rev-vdW-DF2//r2SCAN+rVV10 predicts that SiMe3(NMe2) adsorbed on amorphous Si2N2O with 1.7 NH2, 3.4 OH and 3.4 NH per nm² (intact molecule, surface coverage 0.85 nm^-2) (remark: not checked against measurements; one small patch, and a learned potential made the glass; the surface is metastable, as it has a lower form) has an adsorption energy (negative if bound) of -0.72 eV. ωB97M-V//r2SCAN+rVV10 predicts that HfBr4 adsorbed on amorphous HfO2 with 6.7 OH per nm² (coverage 0.84 per nm², intact) (remark: not checked against measurements; one small patch, and a learned potential made the glass) has an adsorption energy (negative if bound) of -3.07 eV. RPBE gives NH₂ on the clean Ti-terminated TiN(111) surface (intact molecule, surface coverage 1.08 nm^-2) (remark: the same calculation in r2SCAN+rVV10 missed its lab check; the slab's magnetism is unchecked) an adsorption energy (negative if bound) of -3.79 eV. rev-vdW-DF2 gives CpH adsorbed on Mo/Si-terminated tetragonal MoSi2(110) (remark: this method missed its lab check) an adsorption energy E_ads (negative = bound) of -1.79 eV and a formation energy referenced to gas-phase CH₄ and H₂ of 4.21 eV. rev-vdW-DF2//r2SCAN+rVV10 gives CoCp2 adsorbed on Si0.5Ge0.5(100)-(2×1), with one H on each dimer atom (intact molecule, surface coverage 0.82 nm^-2) (remark: not checked against measurements; the gap nearly closes, so it's sensitive to the cell and method; one random arrangement of the alloy) an adsorption energy (negative if bound) of -0.51 eV. HSE06-D3//r2SCAN+rVV10 predicts that benzene adsorbed on bare monoclinic ZrO2(-111) (intact molecule, surface coverage 0.75 nm^-2) has an adsorption energy (negative if bound) of -1.05 eV. r2SCAN+rVV10 predicts that HNEt2 adsorbed on fluorinated α-Al2O3(0001), with 15.3 bridging F per nm² (intact molecule, surface coverage 0.73 nm^-2) (remark: not checked against measurements) has an adsorption energy (negative if bound) of -0.41 eV. rev-vdW-DF2//r2SCAN+rVV10 predicts that benzaldehyde adsorbed on β-Si3N4(0001) with 6.0 F and 6.0 NH per nm² (intact molecule, surface coverage 0.67 nm^-2) (remark: not checked against measurements) has an adsorption energy (negative if bound) of -0.53 eV. RPBE-D3//r2SCAN+rVV10 predicts that H2Se adsorbed on Si(100)-(2×1), with one OH and one H on each dimer, and every OH on the same side of the row (coverage 0.85 per nm², intact) (remark: not checked against measurements) has an adsorption energy (negative if bound) of -0.38 eV. r2SCAN+rVV10//rev-vdW-DF2 gives MoOCl₄ on O/Mo(110) at an O precoverage of 5.3 atoms/nm² (1.12 nm² of surface per periodic cell) (remark: the same calculation in rev-vdW-DF2 missed its lab check on clean surfaces; the layer rearranges into a higher form than its reference, and a lower one may exist; an adsorbed state may be short-lived; it may split as it lands) an adsorption energy E_ads (negative = bound) of -5.67 eV and a change in E_ads with respect to the pristine surface (positive = less strongly bound) of 1.13 eV. HSE06-D3//r2SCAN+rVV10 predicts that H₂S on GaN(0001) where each top Ga atom carries either OH (three in four) or H₂O (one in four) (intact molecule, surface coverage 0.95 nm^-2) (remark: not checked against measurements; the slab has an unscreened polarization field; the surface is metastable, as it has a lower form) has an adsorption energy (negative if bound) of -0.41 eV. rev-vdW-DF2//r2SCAN+rVV10 gives Hf(NEtMe)4 adsorbed on a free sheet of graphene (intact molecule, surface coverage 0.77 nm^-2) (remark: not checked against measurements) an adsorption energy (negative if bound) of -0.79 eV.